Relaxed structures from a DFT study of atomic Cl adsorbed on Si-terminated CoSi2(111) precovered with 3.4 (EtCp) per nm²

They can include metastable forms and reference structures, such as a clean host or a free molecule. Learned potentials proposed many of the starting structures, and made any amorphous part.

A slab (C35ClCo48H45Si96), relaxed in rev-vdW-DF2 with the first 72 atoms held:
225
Lattice="13.1029 0 0 -6.5515 11.3475 0 0 0 30" pbc="T T F"
Si 4.368 0 6
Si 10.919 0 6
Si 1.092 1.891 6
Si 7.643 1.891 6
Si -2.184 3.783 6
Si 4.368 3.783 6
Si 1.092 5.674 6
Si 7.643 5.674 6
Si -2.184 7.565 6
Si 4.368 7.565 6
Si -5.46 9.456 6
Si 1.092 9.456 6
Co 2.184 0 6.772
Co 8.735 0 6.772
Co -1.092 1.891 6.772
Co 5.46 1.891 6.772
Co 2.184 3.783 6.772
Co 8.735 3.783 6.772
Co -1.092 5.674 6.772
Co 5.459 5.674 6.772
Co -4.368 7.565 6.772
Co 2.184 7.565 6.772
Co -1.092 9.456 6.772
Co 5.459 9.456 6.772
Si 0 0 7.544
Si 6.551 0 7.544
Si 3.276 1.891 7.544
Si 9.827 1.891 7.544
Si 0 3.783 7.544
Si 6.551 3.783 7.544
Si -3.276 5.674 7.544
Si 3.276 5.674 7.544
Si 0 7.565 7.544
Si 6.551 7.565 7.544
Si -3.276 9.456 7.544
Si 3.276 9.456 7.544
Si 2.184 0 9.088
Si 8.735 0 9.088
Si -1.092 1.891 9.088
Si 5.46 1.891 9.088
Si 2.184 3.783 9.088
Si 8.735 3.783 9.088
Si -1.092 5.674 9.088
Si 5.459 5.674 9.088
Si -4.368 7.565 9.088
Si 2.184 7.565 9.088
Si -1.092 9.456 9.088
Si 5.459 9.456 9.088
Co 0 0 9.861
Co 6.551 0 9.861
Co 3.276 1.891 9.861
Co 9.827 1.891 9.861
Co 0 3.783 9.861
Co 6.551 3.783 9.861
Co -3.276 5.674 9.861
Co 3.276 5.674 9.861
Co 0 7.565 9.861
Co 6.551 7.565 9.861
Co -3.276 9.456 9.861
Co 3.276 9.456 9.861
Si 4.368 0 10.633
Si 10.919 0 10.633
Si 1.092 1.891 10.633
Si 7.643 1.891 10.633
Si -2.184 3.783 10.633
Si 4.368 3.783 10.633
Si 1.092 5.674 10.633
Si 7.643 5.674 10.633
Si -2.184 7.565 10.633
Si 4.368 7.565 10.633
Si -5.46 9.456 10.633
Si 1.092 9.456 10.633
Si 0.028 0.014 12.177
Si 3.3 1.887 12.169
Si 9.818 1.895 12.17
Si 0.01 3.787 12.165
Si 6.524 3.777 12.185
Si 3.277 5.676 12.168
Si 9.809 5.674 12.183
Si 0.019 7.555 12.174
Si 6.541 7.564 12.165
Si 3.273 9.449 12.174
Si -3.257 9.457 12.171
Si 0.006 11.346 12.183
Co -2.185 3.795 12.939
Co -2.163 7.551 12.929
Co -5.45 9.45 12.935
Co 4.38 11.345 12.932
Co 4.377 -0.001 12.966
Co 1.131 1.92 12.951
Co 7.644 1.891 12.988
Co 4.339 3.788 12.984
Co 1.105 5.656 12.95
Co 7.619 5.675 12.961
Co 4.362 7.562 12.961
Co 1.093 9.448 12.959
Si -1.077 1.902 13.606
Si -4.355 7.56 13.64
Si 2.201 -0.001 13.693
Si 5.454 1.886 13.699
Si 8.723 3.79 13.659
Si -1.095 5.674 13.715
Si 5.443 5.677 13.729
Si 2.181 7.576 13.722
Si -1.089 9.45 13.694
Si 5.474 9.457 13.657
Si 2.193 11.334 13.671
Si 2.191 3.786 13.788
Si 1.183 1.896 15.237
Si 10.855 3.754 15.243
Si 1.062 5.691 15.19
Si -2.129 7.53 15.249
Si -5.396 9.447 15.239
Si 4.363 3.781 15.294
Si 7.565 5.693 15.292
Si 4.396 7.64 15.261
Si 1.094 9.451 15.323
Si -2.198 11.338 15.348
Si 4.346 11.339 15.262
Si 7.634 1.854 15.371
Co -1.05 1.872 15.852
Co 8.694 3.793 15.927
Co -4.311 7.558 15.903
Co 5.513 9.477 15.925
Co 2.205 11.335 15.937
Co 2.164 0.003 15.993
Co 5.431 1.916 15.965
Co 2.177 7.543 16.032
Co -1.094 9.445 15.972
Co -1.062 5.636 16.081
Co 5.366 5.744 16.099
Co 2.161 3.781 16.276
Si -0.08 3.712 16.477
Si 3.234 5.708 16.491
Si 0.005 0.018 16.561
Si 9.799 5.676 16.56
Si 9.896 1.91 16.74
Si 6.542 3.762 16.72
Si 6.658 7.614 16.744
Si 3.302 9.457 16.701
Si 6.556 0.025 16.8
Si -0.047 7.642 16.768
Si -3.244 9.419 16.782
Si 3.333 1.833 16.889
C -0.113 5.288 17.975
C 2.112 6.381 18.049
C -4.907 11.318 18.012
C 0.985 4.191 18.086
C 2.312 4.836 18.108
C 5.41 5.937 18.159
C 0.606 6.621 18.299
C 6.074 4.604 18.48
C -4.156 10.049 18.458
C 2.459 1.147 18.578
C 6.391 7.024 18.607
H -5.888 11.319 18.563
C 6.408 0.062 18.742
C 9.991 2.075 18.688
H -0.931 5.079 18.666
H 4.457 6.071 18.682
H -4.836 9.213 18.681
H 0.804 3.412 18.835
H 3.045 4.455 18.83
H 2.735 6.928 18.763
Cl 3.718 9.127 18.815
H -1.232 11.192 18.791
H 8.916 1.913 18.916
H 1.828 1.986 18.898
H 5.382 3.876 18.935
H 10.068 4.334 18.955
H 0.687 9.33 19.021
H 10.723 -0.001 19.229
C 10.493 3.366 19.22
H 5.942 7.868 19.151
H 6.318 2.254 19.343
C 7.261 4.958 19.284
C 10.848 1.067 19.358
C 7.444 6.304 19.361
C 0.646 10.346 19.396
C 6.738 1.272 19.533
H -3.784 7.314 19.527
H -1.356 8.232 19.483
C -3.373 10.524 19.623
C 3.195 0.532 19.718
H 7.902 4.211 19.753
C 0.392 6.978 19.776
H -1.74 6.555 19.932
C -1.59 3.121 20.092
C -1.038 7.382 20.109
H 1.094 7.775 20.066
C 11.741 1.687 20.188
C 8.475 7.018 20.18
H 6.192 10.39 20.23
H -2.873 9.847 20.32
H 4.495 2.071 20.423
H 0.685 6.091 20.375
H 8.036 7.968 20.534
C 1.327 10.868 20.451
C 7.572 0.94 20.565
H -1.042 3.873 20.667
H 0.669 1.316 20.762
C 3.749 1.365 20.829
C -0.351 1.051 21.097
H 9.511 5.304 21.077
H 2.017 10.324 21.097
H 2.926 2.005 21.207
H -1.131 7.681 21.163
C 6.088 10.879 21.211
H 9.12 2.217 21.295
C 8.985 6.22 21.381
C 8.121 1.864 21.613
H 5.107 10.585 21.614
H -1.351 11.305 21.639
H 7.483 2.763 21.668
H 6.871 10.477 21.871
C 4.359 0.576 21.983
H 8.146 5.922 22.028
H -3.421 6.822 21.982
H -0.446 1.504 22.101
H -2.942 11.263 22.446
H 4.739 1.255 22.76
H 8.958 0.389 22.99
C 8.249 1.23 23.001
H 7.282 0.847 23.36
H 8.617 1.964 23.731

A slab (C35ClCo48H45Si96), relaxed in rev-vdW-DF2 with the first 72 atoms held:
225
Lattice="13.1029 0 0 -6.5515 11.3475 0 0 0 30" pbc="T T F"
Si 4.368 0 6
Si 10.919 0 6
Si 1.092 1.891 6
Si 7.643 1.891 6
Si -2.184 3.783 6
Si 4.368 3.783 6
Si 1.092 5.674 6
Si 7.643 5.674 6
Si -2.184 7.565 6
Si 4.368 7.565 6
Si -5.46 9.456 6
Si 1.092 9.456 6
Co 2.184 0 6.772
Co 8.735 0 6.772
Co -1.092 1.891 6.772
Co 5.46 1.891 6.772
Co 2.184 3.783 6.772
Co 8.735 3.783 6.772
Co -1.092 5.674 6.772
Co 5.459 5.674 6.772
Co -4.368 7.565 6.772
Co 2.184 7.565 6.772
Co -1.092 9.456 6.772
Co 5.459 9.456 6.772
Si 0 0 7.544
Si 6.551 0 7.544
Si 3.276 1.891 7.544
Si 9.827 1.891 7.544
Si 0 3.783 7.544
Si 6.551 3.783 7.544
Si -3.276 5.674 7.544
Si 3.276 5.674 7.544
Si 0 7.565 7.544
Si 6.551 7.565 7.544
Si -3.276 9.456 7.544
Si 3.276 9.456 7.544
Si 2.184 0 9.088
Si 8.735 0 9.088
Si -1.092 1.891 9.088
Si 5.46 1.891 9.088
Si 2.184 3.783 9.088
Si 8.735 3.783 9.088
Si -1.092 5.674 9.088
Si 5.459 5.674 9.088
Si -4.368 7.565 9.088
Si 2.184 7.565 9.088
Si -1.092 9.456 9.088
Si 5.459 9.456 9.088
Co 0 0 9.861
Co 6.551 0 9.861
Co 3.276 1.891 9.861
Co 9.827 1.891 9.861
Co 0 3.783 9.861
Co 6.551 3.783 9.861
Co -3.276 5.674 9.861
Co 3.276 5.674 9.861
Co 0 7.565 9.861
Co 6.551 7.565 9.861
Co -3.276 9.456 9.861
Co 3.276 9.456 9.861
Si 4.368 0 10.633
Si 10.919 0 10.633
Si 1.092 1.891 10.633
Si 7.643 1.891 10.633
Si -2.184 3.783 10.633
Si 4.368 3.783 10.633
Si 1.092 5.674 10.633
Si 7.643 5.674 10.633
Si -2.184 7.565 10.633
Si 4.368 7.565 10.633
Si -5.46 9.456 10.633
Si 1.092 9.456 10.633
Si 6.577 0.012 12.167
Si 13.094 -0.001 12.173
Si 3.25 1.897 12.157
Si 9.847 1.87 12.187
Si -0.025 3.783 12.191
Si 6.536 3.785 12.17
Si -3.27 5.668 12.166
Si 3.265 5.695 12.171
Si 0.012 7.575 12.174
Si 6.555 7.554 12.179
Si -3.288 9.453 12.177
Si 3.281 9.456 12.181
Co 4.374 0.005 12.912
Co 4.337 3.788 12.931
Co 1.094 5.678 12.943
Co -2.179 7.558 12.923
Co 1.074 1.893 12.964
Co 7.672 1.928 12.962
Co 10.883 3.78 12.982
Co 7.658 5.642 12.956
Co 4.376 7.579 12.962
Co 1.105 9.468 12.969
Co 7.622 9.455 12.971
Co 4.383 11.327 12.982
Si 2.188 0.009 13.629
Si 5.454 1.901 13.591
Si 5.453 5.672 13.627
Si -4.361 7.559 13.646
Si 8.742 0 13.699
Si 12.002 1.887 13.705
Si 2.161 3.789 13.711
Si -1.087 5.678 13.683
Si 2.181 7.572 13.713
Si -1.083 9.461 13.671
Si 8.744 3.792 13.805
Si 5.446 9.456 13.788
Si 4.393 0.007 15.203
Si 4.273 3.791 15.237
Si -2.146 7.567 15.222
Si 1.074 1.9 15.305
Si 7.7 1.957 15.271
Si 10.86 3.831 15.309
Si 7.72 5.633 15.261
Si 1.133 5.67 15.282
Si 4.337 7.586 15.285
Si 1.062 9.462 15.344
Si 7.569 9.488 15.286
Si 4.369 11.299 15.333
Co 5.501 1.888 15.83
Co 2.2 0.004 15.88
Co 5.47 5.665 15.873
Co -4.357 7.585 15.91
Co 8.697 0.046 15.967
Co 11.969 1.91 15.986
Co -1.062 5.705 15.967
Co 2.175 7.557 15.997
Co -1.131 9.463 15.959
Co 2.132 3.779 16.091
Co 5.419 9.455 16.151
Co 8.732 3.841 16.352
Si 6.422 3.776 16.512
Si 6.601 7.481 16.517
Si -3.295 9.469 16.516
Si 3.358 1.854 16.636
Si -0.072 3.803 16.598
Si 9.827 1.852 16.651
Si 6.532 0.045 16.769
Si 0.051 0.089 16.797
Si 3.328 5.717 16.776
Si -3.193 5.83 16.793
Si 3.168 9.494 16.841
Si 0.02 7.583 16.858
C -1.755 9.539 17.964
C 2.321 3.645 18.162
C 8.507 4.653 18.298
Cl 5.806 8.41 18.313
H 7.48 5.013 18.389
C -1.022 10.8 18.437
C 3.258 2.466 18.466
C -0.938 8.353 18.499
H -2.728 9.53 18.529
H 4.855 0.302 18.632
C 8.907 3.305 18.608
C 3.074 4.908 18.583
H 8.187 2.494 18.746
H 1.358 3.532 18.685
C 9.619 5.559 18.743
H 1.783 9.856 18.659
C 0.172 0.045 18.756
H -1.567 7.491 18.764
C 2.868 9.644 18.766
H 2.801 1.657 19.05
H 5.738 10.911 18.957
C 4.429 3.08 19.128
H -5.061 9.566 19.111
H 10.109 0.421 19.209
H 2.469 5.611 19.177
H -3.754 6.52 19.2
H -0.459 2.157 19.286
C 4.308 4.428 19.262
H 5.789 5.953 19.271
C 10.155 3.388 19.35
H -0.495 5.314 19.431
H 2.65 7.472 19.371
C -5.292 10.591 19.389
C 0.2 1.322 19.511
H 5.257 2.493 19.532
C -2.534 4.691 19.456
C 3.014 8.457 19.645
C -0.216 8.961 19.641
C -0.279 10.322 19.633
C 3.502 10.734 19.55
H 10.668 2.523 19.77
C 5.227 5.344 20.003
H 7.734 0.425 20.202
C -1.324 5.219 20.164
H 0.333 8.372 20.378
C -4.745 11.291 20.425
C 1.136 1.239 20.496
H 6.853 3.946 20.46
H 4.615 6.085 20.548
H -1.536 6.249 20.5
H -3.181 8.909 20.484
C 0.284 11.287 20.631
H 6.101 0.756 20.77
C 3.608 8.829 20.81
C 3.914 10.255 20.764
C 6.189 4.658 20.971
H -0.622 3.357 21.083
H -2.718 11.321 21.118
H 1.374 2.014 21.228
C -0.872 4.387 21.365
C -3.68 10.841 21.383
H 11.381 0.678 21.517
H 6.829 5.401 21.471
C -3.491 9.325 21.455
H 5.639 4.104 21.747
H 3.834 8.173 21.652
H 0.021 4.833 21.827
H -4.427 8.827 21.75
H 1.396 9.897 21.889
H 6.465 10.095 21.868
C 4.505 11.042 21.895
C 0.631 10.678 21.988
H -1.665 4.341 22.126
H -2.711 9.06 22.183
H -3.928 11.228 22.388
H -0.26 10.23 22.454
C 5.677 10.345 22.593
H 3.712 11.242 22.641
H 7.573 0.101 22.669
H 5.356 9.414 23.085
H 6.116 10.995 23.364

A slab (C35ClCo48H45Si96), relaxed in rev-vdW-DF2 with the first 72 atoms held:
225
Lattice="13.1029 0 0 -6.5515 11.3475 0 0 0 30" pbc="T T F"
Si 4.368 0 6
Si 10.919 0 6
Si 1.092 1.891 6
Si 7.643 1.891 6
Si -2.184 3.783 6
Si 4.368 3.783 6
Si 1.092 5.674 6
Si 7.643 5.674 6
Si -2.184 7.565 6
Si 4.368 7.565 6
Si -5.46 9.456 6
Si 1.092 9.456 6
Co 2.184 0 6.772
Co 8.735 0 6.772
Co -1.092 1.891 6.772
Co 5.46 1.891 6.772
Co 2.184 3.783 6.772
Co 8.735 3.783 6.772
Co -1.092 5.674 6.772
Co 5.459 5.674 6.772
Co -4.368 7.565 6.772
Co 2.184 7.565 6.772
Co -1.092 9.456 6.772
Co 5.459 9.456 6.772
Si 0 0 7.544
Si 6.551 0 7.544
Si 3.276 1.891 7.544
Si 9.827 1.891 7.544
Si 0 3.783 7.544
Si 6.551 3.783 7.544
Si -3.276 5.674 7.544
Si 3.276 5.674 7.544
Si 0 7.565 7.544
Si 6.551 7.565 7.544
Si -3.276 9.456 7.544
Si 3.276 9.456 7.544
Si 2.184 0 9.088
Si 8.735 0 9.088
Si -1.092 1.891 9.088
Si 5.46 1.891 9.088
Si 2.184 3.783 9.088
Si 8.735 3.783 9.088
Si -1.092 5.674 9.088
Si 5.459 5.674 9.088
Si -4.368 7.565 9.088
Si 2.184 7.565 9.088
Si -1.092 9.456 9.088
Si 5.459 9.456 9.088
Co 0 0 9.861
Co 6.551 0 9.861
Co 3.276 1.891 9.861
Co 9.827 1.891 9.861
Co 0 3.783 9.861
Co 6.551 3.783 9.861
Co -3.276 5.674 9.861
Co 3.276 5.674 9.861
Co 0 7.565 9.861
Co 6.551 7.565 9.861
Co -3.276 9.456 9.861
Co 3.276 9.456 9.861
Si 4.368 0 10.633
Si 10.919 0 10.633
Si 1.092 1.891 10.633
Si 7.643 1.891 10.633
Si -2.184 3.783 10.633
Si 4.368 3.783 10.633
Si 1.092 5.674 10.633
Si 7.643 5.674 10.633
Si -2.184 7.565 10.633
Si 4.368 7.565 10.633
Si -5.46 9.456 10.633
Si 1.092 9.456 10.633
Si 6.579 0.012 12.167
Si 13.096 -0.001 12.173
Si 3.252 1.897 12.157
Si 9.848 1.869 12.187
Si -0.024 3.783 12.191
Si 6.538 3.785 12.17
Si -3.269 5.667 12.166
Si 3.267 5.694 12.17
Si 0.014 7.574 12.174
Si 6.557 7.553 12.179
Si -3.286 9.452 12.177
Si 3.283 9.456 12.181
Co 4.375 0.004 12.911
Co 4.338 3.788 12.931
Co 1.095 5.677 12.944
Co -2.178 7.557 12.924
Co 1.075 1.892 12.964
Co 7.674 1.928 12.963
Co 10.885 3.779 12.982
Co 7.66 5.641 12.957
Co 4.377 7.578 12.961
Co 1.107 9.467 12.968
Co 7.623 9.454 12.971
Co 4.385 11.326 12.982
Si 2.189 0.008 13.627
Si 5.455 1.901 13.59
Si 5.454 5.672 13.626
Si -4.36 7.558 13.647
Si 8.743 -0.001 13.698
Si 12.004 1.886 13.706
Si 2.163 3.789 13.713
Si -1.086 5.677 13.683
Si 2.183 7.571 13.713
Si -1.081 9.46 13.67
Si 8.747 3.791 13.804
Si 5.447 9.454 13.787
Si 4.398 0.006 15.202
Si 4.276 3.789 15.238
Si -2.143 7.566 15.222
Si 1.078 1.899 15.306
Si 7.704 1.956 15.272
Si 10.865 3.828 15.308
Si 7.725 5.63 15.263
Si 1.137 5.667 15.282
Si 4.34 7.582 15.283
Si 1.066 9.46 15.344
Si 7.571 9.486 15.286
Si 4.373 11.296 15.332
Co 5.505 1.886 15.829
Co 2.205 0.003 15.877
Co 5.475 5.663 15.872
Co -4.353 7.584 15.912
Co 8.702 0.044 15.967
Co 11.974 1.906 15.987
Co -1.058 5.703 15.966
Co 2.179 7.555 15.997
Co -1.127 9.462 15.958
Co 2.136 3.777 16.093
Co 5.42 9.451 16.15
Co 8.739 3.838 16.353
Si 6.428 3.774 16.514
Si 6.605 7.478 16.516
Si -3.291 9.468 16.515
Si 3.362 1.852 16.635
Si -0.069 3.8 16.6
Si 9.832 1.849 16.652
Si 6.536 0.044 16.767
Si 0.055 0.083 16.795
Si 3.333 5.715 16.778
Si -3.19 5.829 16.792
Si 3.17 9.492 16.841
Si 0.023 7.582 16.857
C -1.754 9.541 17.963
C 2.329 3.643 18.164
C 8.521 4.644 18.3
Cl 5.796 8.399 18.31
H 7.493 4.997 18.399
C -1.018 10.802 18.435
C 3.267 2.463 18.465
C -0.937 8.354 18.497
H -2.725 9.535 18.528
H 4.86 0.304 18.631
C 8.931 3.296 18.605
C 3.084 4.905 18.585
H 1.367 3.531 18.688
C 9.63 5.555 18.742
H 1.788 9.864 18.66
C 0.187 0.024 18.752
H 8.213 2.484 18.751
H -1.567 7.494 18.762
C 2.87 9.644 18.766
H 5.751 10.895 18.956
H 2.81 1.654 19.051
C 4.44 3.076 19.125
H -5.059 9.531 19.085
H 10.13 0.414 19.213
H 2.482 5.609 19.181
H -3.746 6.514 19.202
H -0.425 2.135 19.302
C 10.182 3.386 19.343
C 4.319 4.424 19.26
H 5.806 5.944 19.268
C -2.515 4.692 19.449
H -0.488 5.349 19.407
H 2.634 7.472 19.368
C -5.279 10.556 19.372
C 0.229 1.293 19.517
H 5.268 2.489 19.527
C 3.008 8.454 19.643
C -0.215 8.962 19.64
C -0.275 10.322 19.63
C 3.515 10.727 19.552
H 10.702 2.524 19.757
C 5.241 5.338 20.001
C -1.304 5.229 20.15
H 7.741 0.424 20.197
H 0.334 8.372 20.376
C -4.722 11.243 20.412
C 1.169 1.196 20.497
H 6.863 3.936 20.459
H 4.632 6.082 20.544
H -1.53 6.25 20.504
H -3.202 8.836 20.452
C 0.291 11.287 20.628
H 6.11 0.757 20.767
C 3.607 8.818 20.808
C 3.924 10.242 20.764
H -0.544 3.37 21.03
C 6.201 4.65 20.97
H -2.689 11.238 21.089
H 1.416 1.962 21.235
C -0.818 4.389 21.331
C -3.492 9.255 21.427
C -3.657 10.774 21.361
H 11.404 0.657 21.521
H 6.843 5.391 21.469
H 3.828 8.159 21.649
H 5.649 4.098 21.746
H -4.433 8.772 21.733
H 0.069 4.85 21.791
H 1.403 9.896 21.884
H 6.48 10.063 21.854
C 4.525 11.021 21.896
C 0.64 10.678 21.984
H -1.6 4.309 22.101
H -2.708 8.975 22.145
H -3.891 11.163 22.368
H -0.251 10.233 22.452
C 5.698 10.313 22.584
H 3.737 11.22 22.647
H 7.585 0.1 22.664
H 5.374 9.382 23.073
H 6.143 10.958 23.357

A slab (C35ClCo48H45Si96), relaxed in rev-vdW-DF2 with the first 72 atoms held:
225
Lattice="13.1029 0 0 -6.5515 11.3475 0 0 0 30" pbc="T T F"
Si 4.368 0 6
Si 10.919 0 6
Si 1.092 1.891 6
Si 7.643 1.891 6
Si -2.184 3.783 6
Si 4.368 3.783 6
Si 1.092 5.674 6
Si 7.643 5.674 6
Si -2.184 7.565 6
Si 4.368 7.565 6
Si -5.46 9.456 6
Si 1.092 9.456 6
Co 2.184 0 6.772
Co 8.735 0 6.772
Co -1.092 1.891 6.772
Co 5.46 1.891 6.772
Co 2.184 3.783 6.772
Co 8.735 3.783 6.772
Co -1.092 5.674 6.772
Co 5.459 5.674 6.772
Co -4.368 7.565 6.772
Co 2.184 7.565 6.772
Co -1.092 9.456 6.772
Co 5.459 9.456 6.772
Si 0 0 7.544
Si 6.551 0 7.544
Si 3.276 1.891 7.544
Si 9.827 1.891 7.544
Si 0 3.783 7.544
Si 6.551 3.783 7.544
Si -3.276 5.674 7.544
Si 3.276 5.674 7.544
Si 0 7.565 7.544
Si 6.551 7.565 7.544
Si -3.276 9.456 7.544
Si 3.276 9.456 7.544
Si 2.184 0 9.088
Si 8.735 0 9.088
Si -1.092 1.891 9.088
Si 5.46 1.891 9.088
Si 2.184 3.783 9.088
Si 8.735 3.783 9.088
Si -1.092 5.674 9.088
Si 5.459 5.674 9.088
Si -4.368 7.565 9.088
Si 2.184 7.565 9.088
Si -1.092 9.456 9.088
Si 5.459 9.456 9.088
Co 0 0 9.861
Co 6.551 0 9.861
Co 3.276 1.891 9.861
Co 9.827 1.891 9.861
Co 0 3.783 9.861
Co 6.551 3.783 9.861
Co -3.276 5.674 9.861
Co 3.276 5.674 9.861
Co 0 7.565 9.861
Co 6.551 7.565 9.861
Co -3.276 9.456 9.861
Co 3.276 9.456 9.861
Si 4.368 0 10.633
Si 10.919 0 10.633
Si 1.092 1.891 10.633
Si 7.643 1.891 10.633
Si -2.184 3.783 10.633
Si 4.368 3.783 10.633
Si 1.092 5.674 10.633
Si 7.643 5.674 10.633
Si -2.184 7.565 10.633
Si 4.368 7.565 10.633
Si -5.46 9.456 10.633
Si 1.092 9.456 10.633
Si 13.089 0.012 12.169
Si 3.243 1.904 12.187
Si 9.794 1.881 12.18
Si 0.001 3.79 12.178
Si 6.536 3.784 12.17
Si -3.252 5.665 12.167
Si 3.289 5.656 12.172
Si 0.006 7.565 12.173
Si 6.567 7.564 12.177
Si -3.259 9.465 12.171
Si 3.285 9.463 12.176
Si -0.013 11.342 12.178
Co 4.369 0.032 12.948
Co 10.929 3.742 12.942
Co 1.106 5.672 12.943
Co 7.66 5.663 12.918
Co 4.383 7.558 12.937
Co -5.455 9.474 12.92
Co 1.095 9.459 12.95
Co 10.916 0.022 12.986
Co 1.051 1.903 12.969
Co 7.59 1.891 12.967
Co 4.364 3.761 12.986
Co -2.17 7.564 12.963
Si 8.738 3.774 13.645
Si 2.198 7.566 13.644
Si 5.466 9.462 13.65
Si 2.176 0.009 13.665
Si 8.723 0.005 13.654
Si 2.178 3.784 13.713
Si -1.088 5.665 13.659
Si 5.478 5.663 13.67
Si -4.355 7.573 13.672
Si -1.099 9.462 13.693
Si 5.434 1.897 13.802
Si 12.002 1.88 13.793
Si -2.144 3.756 15.243
Si 7.711 5.681 15.208
Si -5.417 9.459 15.218
Si 4.379 0.019 15.252
Si 1.039 1.879 15.275
Si 7.555 1.934 15.27
Si 4.395 3.788 15.328
Si 1.108 5.716 15.283
Si 4.37 7.506 15.271
Si -2.194 7.569 15.346
Si 1.075 9.417 15.284
Si 4.398 11.336 15.315
Co 8.694 0.015 15.911
Co 8.776 3.795 15.918
Co -1.094 5.644 15.917
Co 5.548 5.638 15.939
Co 2.208 7.577 15.9
Co 5.48 9.421 15.912
Co -4.347 11.339 15.944
Co 2.187 3.816 16.003
Co 8.721 7.582 15.961
Co -1.106 9.47 15.973
Co 5.429 1.909 16.259
Co 12.006 1.869 16.264
Si 9.723 1.899 16.49
Si 6.567 7.559 16.543
Si 3.14 1.889 16.584
Si 0.022 3.834 16.606
Si -0.019 11.3 16.596
Si 3.289 9.479 16.655
Si 6.664 3.834 16.811
Si -3.241 5.663 16.756
Si 3.364 5.698 16.792
Si 0.007 7.544 16.77
Si -3.257 9.488 16.836
Si 6.619 11.218 16.766
C 8.153 7.577 17.977
C 11.798 1.199 18.224
C 5.441 2.562 18.261
H 10.771 0.894 18.439
C 5.669 1.116 18.358
C -0.839 2.558 18.428
C 8.949 6.343 18.425
H 4.832 0.429 18.534
H 4.473 3.022 18.483
H 7.187 7.532 18.545
C -4.18 8.794 18.506
H -1.561 3.358 18.615
H -1.338 7.584 18.64
C 12.886 0.275 18.691
H 8.294 5.494 18.668
C 3.417 6.134 18.724
C -0.242 7.405 18.699
C 6.659 3.243 18.802
H 2.5 6.746 18.816
H 4.885 7.867 18.835
H -4.838 9.628 18.787
Cl 3.223 9.867 18.795
C 6.936 0.961 19.068
H -0.386 5.17 19.087
C 0.414 2.458 19.18
C 4.611 6.882 19.206
H 6.024 10.711 19.219
H 2.625 0.132 19.327
C 0.773 1.151 19.343
C 7.509 2.181 19.332
H 9.686 4.035 19.342
H 0.382 9.484 19.344
H 7.374 0.01 19.368
H 6.529 4.175 19.361
C -0.025 6.133 19.436
H 2.611 4.182 19.539
H 0.96 3.322 19.551
C 3.375 4.948 19.61
C -3.357 6.867 19.555
C -3.383 8.224 19.63
C 0.367 8.425 19.583
H 9.482 1.557 19.851
C 1.951 0.601 20.07
C 8.735 2.289 20.201
H -2.778 6.227 20.221
H 6.643 8.64 20.24
H 3.26 2.328 20.296
C 9.372 3.662 20.326
C 5.177 6.224 20.262
H -1.859 9.59 20.254
C 4.408 5.006 20.494
C 0.594 6.404 20.618
H 7.276 6.208 20.733
C 0.844 7.84 20.718
C -2.732 9.062 20.686
H -4.966 11.118 20.701
H 8.675 4.395 20.76
C 2.747 1.585 20.92
H 10.26 3.622 20.975
H -3.436 9.855 20.98
C 6.338 6.655 21.116
H 8.447 1.934 21.208
C 6.531 8.17 21.228
H 4.634 4.273 21.271
H 0.863 5.673 21.382
H 3.526 8.114 21.444
H 3.52 1.054 21.497
H 2.1 2.121 21.63
H -1.571 7.513 21.701
H 5.671 8.644 21.722
H 1.508 9.613 21.691
H 7.437 8.404 21.806
C -2.308 8.292 21.935
C 1.446 8.532 21.903
H 6.206 6.229 22.126
C 2.829 7.997 22.284
H -3.179 7.811 22.409
H 2.791 6.925 22.529
H -1.853 8.972 22.671
H 0.764 8.423 22.767
H 3.234 8.532 23.157
